Calculated properties

manganese aluminum hafnium oxide MnAl<sub>2</sub>HfO<sub>6</sub> in R3; HSE06 (remark: not the ground state); magnetic moment per atom: 0.50 Bohr magnetons per atom